Computed values

According to LAK on r²SCAN geometries, an O atom (bonded to 2 In, 1 Ga and 1 Zn; 2.74 Å from the defect) at an O vacancy holding one H (charge -1; as H on metal; the missing O was bonded to 2 Ga and 1 Zn; nearest metals Ga at 1.9 Å, Zn at 2.1 Å, Ga at 2.7 Å, Ga at 3.1 Å and Zn at 3.4 Å) in am-InGaZnO4 (remark: such values missed their lab check; a learned potential made the glass; it may ionize in a larger cell; metals trap two of the electrons, and in HSE06 such forms are almost never as stable as charge +1) has a quadrupole coupling C_Q of ¹⁷O of -2.31 MHz.